First-principles data

compound & space group & case & functional & surface energy [J/m2] \\
\hline
Ge$_2$IrPd & Pmc2$_1$ & (010)-oriented surface, 12.4-Å-thick slab & PET-OMat-S (machine-learned potential) & 1.3 \\